Computed values

a free-standing (001) film of 6 cation layers cut from polar orthorhombic (Pca21) Hf0.5Zr0.5O2, polar axis c, Hf and Zr in alternate planes, with 1 HCl taken up on each face per 26 Å² cell, faces named by its polarization as cut | r2SCAN+rVV10 (remark: not checked against measurements; the film left that phase as it relaxed, and what it became depends on the search) | mean bond length in cation layer 1 (counted from the polarization's positive face): 2.126 Å | mean bond length in cation layer 2 (counted from the polarization's positive face): 2.118 Å | mean bond length in cation layer 3 (counted from the polarization's positive face): 2.120 Å | mean bond length in cation layer 4 (counted from the polarization's positive face): 2.120 Å | mean bond length in cation layer 5 (counted from the polarization's positive face): 2.118 Å | mean bond length in cation layer 6 (counted from the polarization's positive face): 2.126 Å